Calculated properties

| crystal | symmetry | system | theory | result |
|---|---|---|---|---|
| Ti4IrAg | P4/mmm | - | r²SCAN+SOC | mean atomic volume 16.3 Å3/atom |
| SiN2 | Pa-3 | -1% axial strain in the [111] direction | HSE06 | calculated energy band gap 6.75 eV |